We ran LDA on a neutral arsenic antisite on the zirconium site in TiP-type ZrAs [No. 194] (32-atom cell, Zr-rich) (remark: doubtful: it includes the strain energy of another functional's geometry) and found that its E_f is 5.97 eV.
We ran PBE on a neutral carbon interstitial defect in Zn2HfGe [No. 123] (32-atom cell, from the pure elements) (remark: doubtful: it includes the strain energy of another functional's geometry) and found that its E_f is 1.18 eV.
We ran LDA on a neutral vacant antimony site (next to 4 In) in Al2In4As3Sb3 [No. 1] (24-atom cell, from the pure elements) (remark: doubtful: it includes the strain energy of another functional's geometry) and found that its E_f is 2.03 eV.
We ran LDA on a neutral Se-on-S antisite in Cd2SSe [P-4m2] (under +1.5% of biaxial strain in the (001) plane, 32-atom cell, from the pure elements) (remark: doubtful: it includes the strain energy of another functional's geometry) and found that its E_f is 0.20 eV.
When a neutral vacant carbon site (next to 4 Mo and 2 W) in ordered W0.5Mo0.5C [No. 25] (32-atom cell, from the pure elements) is calculated with WC (remark: doubtful: it includes the strain energy of another functional's geometry), the E_f is 2.55 eV.
We ran r2SCAN+D3(BJ) on a neutral H interstitial in Ga4Te2SeS [P3m1] (32-atom cell, from the pure elements) (remark: doubtful: it includes the strain energy of another functional's geometry) and found that its E_f is 1.40 eV.
We ran PBEsol on neutral interstitial iridium in fcc Ir [No. 225] (27-atom cell, from the pure elements) and found that its E_f is 11.80 eV.
When a neutral magnesium antisite on the silicon site in HfMg2SiO6 [No. 146] (40-atom cell, from the pure elements) is calculated with PBE+rVV10L (remark: doubtful: it includes the strain energy of another functional's geometry), the E_f is 5.33 eV.
We ran PBE on neutral interstitial oxygen in cuprite Cu2O (24-atom cell, O-rich) and found that its E_f is 0.16 eV.
We ran r²SCAN on a neutral vacant iron site in NiFeB2 [No. 38] (24-atom cell, from the pure elements) (remark: doubtful: it includes the strain energy of another functional's geometry) and found that its E_f is 1.45 eV.
When a neutral B interstitial in ZrAl3 [C2/m] (32-atom cell, Al-rich) is calculated with LDA (remark: doubtful: it includes the strain energy of another functional's geometry), the E_f is 1.40 eV.
When a neutral Cu interstitial in NbWS3Te [P3m1] (24-atom cell, from the pure elements) is calculated with LDA (remark: doubtful: it includes the strain energy of another functional's geometry), the E_f is 0.48 eV.
We ran PBE on a neutral silicon antisite on the carbon site (site 2 of 3) in a sheet of PbSi3C3Sn (32-atom cell, from the pure elements) (remark: doubtful: it includes the strain energy of another functional's geometry) and found that its E_f is 2.71 eV.
We ran PBEsol on a neutral vacant oxygen site in α-cristobalite SiO2 (24-atom cell, Si-rich) and found that its E_f is 0.88 eV.
We ran PBE on a neutral lead antisite on the iron site (site 2 of 2) in ZrFe2PbO6 [No. 146] (30-atom cell, from the pure elements) (remark: not the ground state; doubtful) and found that its E_f is 0.57 eV.
When a neutral vacant tungsten site in tetragonal WSi2 (27-atom cell, W-rich) is calculated with PBEsol, the E_f is 3.37 eV.
We ran PET-OMat-S (machine-learned potential) on a neutral vacant silver site in AlAgCs2Cl6 [No. 225] (40-atom cell, from the pure elements) and found that its E_f is 0.12 eV.
We ran PBE on a neutral vacant gallium site (next to 8 Ga, 2 Nb and 2 V) in Ga6VNb [No. 12] (24-atom cell, from the pure elements) (remark: doubtful: it includes the strain energy of another functional's geometry) and found that its E_f is 0.84 eV.
We ran SevenNet-0 (machine-learned potential) on a neutral Nb vacancy in TaNb2Al9 [Immm] (36-atom cell, from the pure elements) and found that its E_f is 1.79 eV.
When neutral interstitial sodium in ordered NaCl0.5Br0.5 [No. 166] (28-atom cell, from the pure elements) is calculated with PBE, the E_f is 2.29 eV.
We ran MACE-MPA-0+D3(BJ) (machine-learned potential) on a neutral vacant gallium site (next to 1 Ga and 3 Se) in a sheet of ordered GaTe0.5Se0.5 (64-atom cell, from the pure elements) and found that its E_f is 1.73 eV.
When a neutral vacant aluminum site in AlGaAsSb [No. 160] (under +0.8% of biaxial strain in the (0001) plane (on the ordered crystal's own axes), 28-atom cell, from the pure elements) is calculated with r²SCAN (remark: doubtful), the E_f is 3.47 eV.
We ran r²SCAN on a neutral phosphorus antisite on the arsenic site (site 3 of 3) in Al2Ga4P3As3 [No. 156] (36-atom cell, from the pure elements) and found that its E_f is -0.15 eV.
We ran SevenNet-l3i5 (machine-learned potential) on a neutral C vacancy in SiC [I4/mmm] (under +2% of biaxial strain in the (001) plane, 32-atom cell, Si-rich) and found that its E_f is 0.52 eV.